First-principles data

| Crystal | Space group | System | Functional | Remark | Result |
|---|---|---|---|---|---|
| Hf<sub>2</sub>BiNaO<sub>6</sub> | R3 | uniaxial strain ∥ [11-20]: +3% | HSE06+BSE | - | n(589 nm) with excitonic effects 2.332 |
| Cd4S3Te | Amm2 | - | r²SCAN | - | lowest zone-center optical phonon frequency (negative if imaginary) 30.18 cm-1 |
| As<sub>4</sub>O<sub>2</sub>Se<sub>3</sub>S | P1 | - | rVV10 | - | calculated E<sub>g</sub> 0.5 eV |
| In5GaP6 | P31m | - | PET-MAD-S 1.6 (machine-learned potential) | - | enthalpy of formation -0.4 eV per atom |
| Ag<sub>2</sub>CaSe<sub>2</sub> | P-3m1 | - | r²SCAN | - | hole conductivity effective mass (directional harmonic mean) 0.631 mₑ |
| Pd<sub>3</sub>Si<sub>2</sub> | R-3m | biaxially strained by +1.2% in the (0001) plane | BLYP | - | near-Fermi-level density of states (DOS, window half-width ≈ 0.2 eV) 0.461 states/eV per atom |
| ZnTi<sub>4</sub>C<sub>2</sub>P | P-6m2 | - | PBEsol | - | electrical resistivity at 300 K 47 μΩ cm |
| Ru2IrSi3 | P4/mmm | - | LAK | doubtful: it includes the strain energy of another functional's geometry | enthalpy of formation -0.4 eV per atom |
| ScTa2Ga4 | I4/mmm | - | SCAN+rVV10 | - | cell volume per atom 17 Å3/atom |
| K2Mg2Si2O7 | P-31m | - | PBEsol | without LO-TO splitting | top zone-centre optical mode 920 cm-1 |
| Ga<sub>2</sub>In<sub>2</sub>AsSb<sub>3</sub> | Pmm2 | - | SevenNet-0 (machine-learned potential) | - | Debye temperature derived from elastic moduli 175.9 K |
| TiGeO<sub>4</sub> | C2/m | - | r²SCAN | - | cell volume per atom 11 Å3/atom |
| Na2RuCl6 | R-3 | on the lattice of Na2RuBr6 | r2SCAN+rVV10 | doubtful: the run may have ended in a false, metastable or unconverged electronic or spin state | lowest zone-center optical phonon frequency (negative if imaginary) -435.6 cm-1 |
| Ag<sub>2</sub>Cs<sub>2</sub>SiC<sub>3</sub> | Pmm2 | - | r2SCAN+D3(BJ) | doubtful | hole conductivity effective mass (directional harmonic mean) 1.376 mₑ |
| GaIn<sub>3</sub>As<sub>2</sub>Sb<sub>2</sub> | Pmm2 | - | MS-PBEl | - | calculated E<sub>g</sub> 0.0 eV |
| GaK<sub>2</sub>H<sub>5</sub> | P4/mmm | - | evGW@r2SCAN | - | calculated E<sub>g</sub>^dir 4.356 eV |
| Zn<sub>3</sub>Au<sub>2</sub>La | P6/mmm | same cell size and shape as LaRh<sub>2</sub>Zn<sub>3</sub> | r²SCAN | - | calculated E<sub>g</sub> 0.0 eV |
| ordered FeAl<sub>1.5</sub>Ga<sub>0.5</sub> | C2 | biaxially strained by -1% in the (001) plane | MN15 | - | calculated E<sub>g</sub>^dir 2.751 eV |
| Rh<sub>2</sub>NiTi<sub>3</sub> | P4/mmm | same cell size and shape as Ti<sub>3</sub>IrRh<sub>2</sub> | HSE06 | - | near-Fermi-level density of states (DOS, window half-width ≈ 0.2 eV) 0.800 states/eV per atom |
| In<sub>2</sub>Sc<sub>2</sub>YN<sub>5</sub> | Cm | biaxially strained by +1.5% in the (001) plane | PBEsol | - | strain energy 5.924 meV/atom; average in-plane normal stress (+ tensile, − compressive) 4.955 GPa |
| BeCa<sub>3</sub>N<sub>2</sub>O | P4/mmm | - | HSE06 | without LO-TO splitting | top zone-centre optical mode 1262 cm-1 |
| MgSr<sub>2</sub>Sb<sub>2</sub> | Cmc2<sub>1</sub> | uniaxial [001] strain of -2.4%, laterally clamped | HSE06 | - | lowest zone-center optical phonon frequency (negative if imaginary) 61.52 cm-1 |
| pyrite-type SiN<sub>2</sub> | - | - | HSE12s | - | calculated E<sub>g</sub>^dir 7.597 eV |
| InGaAl2P4 | R3m | - | HSE06 | - | calculated E<sub>g</sub> 1.9 eV |
| PbHgAg<sub>2</sub>S<sub>2</sub>TeSe | P1 | - | LAK | doubtful: it includes the strain energy of another functional's geometry | enthalpy of formation -0.2 eV per atom |
| orthorhombic ZnAs | - | - | revM11 | - | calculated E<sub>g</sub>^dir 5.662 eV |
| SrLa2S2F4 | I4/mmm | -1% biaxial strain in the (001) plane | AM05 | - | strain energy 1.935 meV/atom; average in-plane normal stress (+ tensile, − compressive) -1.553 GPa |
| Sc4Se4TeS | C2/m | - | mBEEF | - | calculated E<sub>g</sub> 1.3 eV |
| TiAgNaRb<sub>2</sub>Se<sub>4</sub> | C222 | - | r²SCAN | - | cell volume per atom 32 Å3/atom |
| La3LuS4F4 | Imm2 | - | PBEsol | - | total (electronic + ionic) dielectric constant 23 |
| Ru<sub>4</sub>Sr<sub>2</sub>Si<sub>2</sub>AsP | Amm2 | uniaxial strain ∥ [010]: -3% | r²SCAN | doubtful | strain energy 13.43 meV/atom |
| Ti<sub>3</sub>Ge | Pm-3n | same cell size and shape as Ti<sub>3</sub>Sn | PBEsol+SOC | - | calculated E<sub>g</sub> 0.0 eV |